K2SrP2O6 (C2/m); r2SCAN meta-GGA; mean force-constant self-term for K: 35 N/m; mean force-constant self-term for Sr: 138 N/m; mean force-constant self-term for P: 914 N/m; mean force-constant self-term for O: 304 N/m
NiBiO3 (R3); r2SCAN+U; mean force-constant self-term for Bi: 279 N/m; mean force-constant self-term for Ni: 183 N/m; mean force-constant self-term for O: 152 N/m
La3BiS6 (R-3); r2SCAN+rVV10; mean force-constant self-term for La: 121 N/m; mean force-constant self-term for Bi: 111 N/m; mean force-constant self-term for S: 87 N/m
AgTmSe2 (P212121); r2SCAN meta-GGA; mean force-constant self-term for Ag: 38 N/m; mean force-constant self-term for Tm: 108 N/m; mean force-constant self-term for Se: 101 N/m
Cu2YKO4 (P4/mmm); r2SCAN meta-GGA; mean force-constant self-term for K: 52 N/m; mean force-constant self-term for Y: 180 N/m; mean force-constant self-term for Cu: 229 N/m; mean force-constant self-term for O: 153 N/m
6R-PbI2 (R-3m); r2SCAN+rVV10; mean force-constant self-term for Pb: 53 N/m; mean force-constant self-term for I: 40 N/m
rhombohedral Al4C3 (R-3m); r2SCAN meta-GGA; mean force-constant self-term for Al: 257 N/m; mean force-constant self-term for C: 298 N/m
elpasolite InNaCs2F6; r2SCAN meta-GGA; mean force-constant self-term for Cs: 46 N/m; mean force-constant self-term for Na: 46 N/m; mean force-constant self-term for In: 345 N/m; mean force-constant self-term for F: 83 N/m
GaMgYS4 (Imma); r2SCAN meta-GGA; mean force-constant self-term for Y: 157 N/m; mean force-constant self-term for Mg: 72 N/m; mean force-constant self-term for Ga: 145 N/m; mean force-constant self-term for S: 118 N/m
PdSr3NaO6 (R-3c); r2SCAN meta-GGA; mean force-constant self-term for Na: 73 N/m; mean force-constant self-term for Sr: 109 N/m; mean force-constant self-term for Pd: 563 N/m; mean force-constant self-term for O: 142 N/m
AlNb2 (P42/mnm); r2SCAN meta-GGA; mean force-constant self-term for Nb: 165 N/m; mean force-constant self-term for Al: 147 N/m
CdTe (P6422); r2SCAN+rVV10; mean force-constant self-term for Cd: 68 N/m; mean force-constant self-term for Te: 97 N/m
TlCu2O2 (Imma); r2SCAN meta-GGA; mean force-constant self-term for Tl: 52 N/m; mean force-constant self-term for Cu: 197 N/m; mean force-constant self-term for O: 190 N/m
olivine-type Ca2SiSe4; r2SCAN+rVV10; mean force-constant self-term for Ca: 79 N/m; mean force-constant self-term for Si: 247 N/m; mean force-constant self-term for Se: 116 N/m
α-Mg2C3; r2SCAN meta-GGA; mean force-constant self-term for Mg: 128 N/m; mean force-constant self-term for C: 484 N/m
MgCa3Se4 (P4/mmm); r2SCAN+rVV10; mean force-constant self-term for Ca: 90 N/m; mean force-constant self-term for Mg: 36 N/m; mean force-constant self-term for Se: 88 N/m
PdMnY2O6 (P21/c); r2SCAN+U; mean force-constant self-term for Y: 197 N/m; mean force-constant self-term for Mn: 415 N/m; mean force-constant self-term for Pd: 255 N/m; mean force-constant self-term for O: 169 N/m
BaMnB2O5 (P21/c); r2SCAN+U; mean force-constant self-term for Ba: 104 N/m; mean force-constant self-term for Mn: 163 N/m; mean force-constant self-term for B: 619 N/m; mean force-constant self-term for O: 331 N/m
Ni4MgCe (F-43m); r2SCAN meta-GGA; mean force-constant self-term for Ce: 131 N/m; mean force-constant self-term for Mg: 83 N/m; mean force-constant self-term for Ni: 119 N/m
Cr4InAuS8 (F-43m); r2SCAN meta-GGA; mean force-constant self-term for Au: 47 N/m; mean force-constant self-term for In: 158 N/m; mean force-constant self-term for Cr: 191 N/m; mean force-constant self-term for S: 155 N/m
IrMgF6 (R-3); r2SCAN meta-GGA; mean force-constant self-term for Mg: 167 N/m; mean force-constant self-term for Ir: 818 N/m; mean force-constant self-term for F: 145 N/m
BeZnSi2P4 (I-4); r2SCAN meta-GGA; mean force-constant self-term for Be: 131 N/m; mean force-constant self-term for Zn: 135 N/m; mean force-constant self-term for Si: 254 N/m; mean force-constant self-term for P: 219 N/m
VSF3 (P21/c); r2SCAN+U; mean force-constant self-term for V: 341 N/m; mean force-constant self-term for S: 196 N/m; mean force-constant self-term for F: 126 N/m
CaGa2As2 (R-3m); r2SCAN meta-GGA; mean force-constant self-term for Ca: 67 N/m; mean force-constant self-term for Ga: 126 N/m; mean force-constant self-term for As: 131 N/m
YSe2O6 (P21/c); r2SCAN meta-GGA; mean force-constant self-term for Y: 184 N/m; mean force-constant self-term for Se: 549 N/m; mean force-constant self-term for O: 221 N/m
TaAs (I41md); r2SCAN meta-GGA; mean force-constant self-term for Ta: 254 N/m; mean force-constant self-term for As: 233 N/m
CsAs3O8 (C2/c); r2SCAN meta-GGA; mean force-constant self-term for Cs: 25 N/m; mean force-constant self-term for As: 640 N/m; mean force-constant self-term for O: 283 N/m
K3BP2 (C2/c); r2SCAN+rVV10; mean force-constant self-term for K: 29 N/m; mean force-constant self-term for B: 299 N/m; mean force-constant self-term for P: 167 N/m
L12-ordered IrMn3; r2SCAN meta-GGA; mean force-constant self-term for Mn: 140 N/m; mean force-constant self-term for Ir: 166 N/m
AuCa2N (Cmcm); r2SCAN meta-GGA; mean force-constant self-term for Ca: 108 N/m; mean force-constant self-term for Au: 46 N/m; mean force-constant self-term for N: 112 N/m
Co3N (P6322); r2SCAN meta-GGA; mean force-constant self-term for Co: 170 N/m; mean force-constant self-term for N: 242 N/m
rock-salt AlN; r2SCAN meta-GGA; mean force-constant self-term for Al: 283 N/m; mean force-constant self-term for N: 312 N/m